Relaxed structures from a DFT study of the reaction Cu(hfac)(cod)* → Cu(cyclo[CH2CH2CHCHCH2CHCHCH])(hfac)* + H* on Al-terminated θ-CuAl2(001) precovered with 3.8 CH3 per nm²

They can include metastable forms and reference structures, such as a clean host or a free molecule. Learned potentials proposed many of the starting structures, and made any amorphous part.

A slab (Al80C7Cu30H21), relaxed in rev-vdW-DF2 with the first 60 atoms held:
138
Lattice="13.5152 0 0 0 13.5152 0 0 0 27.5" pbc="T T F"
Al 2.275 0.068 6
Al 5.474 0.428 6
Al 13.447 2.275 6
Al 3.131 2.635 6
Al 7.681 2.771 6
Al 10.88 3.131 6
Al 5.338 4.978 6
Al 8.537 5.338 6
Al 13.087 5.474 6
Al 2.771 5.834 6
Al 10.744 7.681 6
Al 0.428 8.041 6
Al 4.978 8.177 6
Al 8.177 8.537 6
Al 2.635 10.384 6
Al 5.834 10.744 6
Al 10.384 10.88 6
Al 0.068 11.24 6
Al 8.041 13.087 6
Al 11.24 13.447 6
Cu 0 0 7.218
Cu 9.461 1.352 7.218
Cu 5.406 2.703 7.218
Cu 1.352 4.055 7.218
Cu 10.812 5.406 7.218
Cu 6.758 6.758 7.218
Cu 2.703 8.109 7.218
Cu 12.164 9.461 7.218
Cu 8.109 10.812 7.218
Cu 4.055 12.164 7.218
Al 3.987 0.924 8.435
Al 7.186 1.284 8.435
Al 11.736 1.419 8.435
Al 1.419 1.779 8.435
Al 9.393 3.627 8.435
Al 12.591 3.987 8.435
Al 3.627 4.122 8.435
Al 6.826 4.482 8.435
Al 1.284 6.33 8.435
Al 4.482 6.69 8.435
Al 9.033 6.826 8.435
Al 12.232 7.186 8.435
Al 6.69 9.033 8.435
Al 9.889 9.393 8.435
Al 0.924 9.529 8.435
Al 4.122 9.889 8.435
Al 12.096 11.736 8.435
Al 1.779 12.096 8.435
Al 6.33 12.232 8.435
Al 9.529 12.591 8.435
Cu 0 0 9.653
Cu 9.461 1.352 9.653
Cu 5.406 2.703 9.653
Cu 1.352 4.055 9.653
Cu 10.812 5.406 9.653
Cu 6.758 6.758 9.653
Cu 2.703 8.109 9.653
Cu 12.164 9.461 9.653
Cu 8.109 10.812 9.653
Cu 4.055 12.164 9.653
Al 5.253 4.984 10.731
Al 5.518 0.406 10.842
Al 8.527 5.282 10.775
Al 13.098 5.434 10.826
Al 10.752 7.673 10.818
Al 0.445 8 10.796
Al 4.968 8.206 10.811
Al 8.219 8.536 10.786
Al 2.621 10.396 10.767
Al 5.834 10.785 10.84
Al 10.399 10.937 10.776
Al 0.112 11.239 10.762
Al 2.267 0.05 10.878
Al 11.262 0.004 10.864
Al 13.42 2.301 10.864
Al 3.137 2.671 10.889
Al 7.672 2.706 10.855
Al 10.931 3.118 10.852
Al 2.711 5.832 10.866
Al 8.006 13.105 10.856
Cu 5.417 2.693 12.135
Cu 10.863 5.415 12.12
Cu 6.755 6.762 12.086
Cu 2.677 8.064 12.118
Cu 12.193 9.44 12.099
Cu 8.063 10.813 12.135
Cu 4.049 12.154 12.142
Cu 9.476 1.357 12.181
Cu 1.367 4.087 12.191
Cu 0.004 13.513 12.152
Al 3.944 0.927 13.015
Al 1.467 1.773 13.04
Al 9.346 3.743 13.02
Al 6.788 4.551 13.048
Al 4.436 6.412 12.956
Al 12.496 7.187 12.975
Al 6.596 8.982 13.025
Al 1.028 9.771 12.989
Al 9.588 12.484 13.02
Al 9.047 6.864 13.066
Al 9.893 9.354 13.066
Al 4.051 9.832 13.065
Al 12.129 11.649 13.059
Al 11.571 0.818 13.527
Al 7.369 1.87 13.506
Al 12.797 4.537 13.469
Al 6.107 11.668 13.496
Al 1.871 12.348 13.548
Al 3.583 3.838 13.562
Al 1.581 6.303 13.557
C 12.532 4.235 15.416
C 11.7 1.006 15.503
C 7.273 1.612 15.475
C 3.598 3.488 15.536
C 1.855 6.522 15.53
C 6.241 11.931 15.461
C 1.951 12.551 15.536
H 11.568 3.763 15.646
H 8.094 0.978 15.842
H 6.322 1.179 15.813
H 12.658 1.433 15.83
H 4.247 2.634 15.784
H 2.892 6.781 15.79
H 7.207 12.346 15.776
H 2.344 0.007 15.875
H 10.885 1.617 15.918
H 7.377 2.605 15.94
H 2.59 3.272 15.925
H 13.332 3.633 15.872
H 12.543 5.229 15.891
H 1.204 7.348 15.865
H 6.132 10.938 15.926
H 5.438 12.575 15.851
H 11.617 13.51 15.93
H 2.586 11.756 15.961
H 0.938 12.429 15.957
H 3.982 4.372 16.071
H 1.574 5.62 16.093
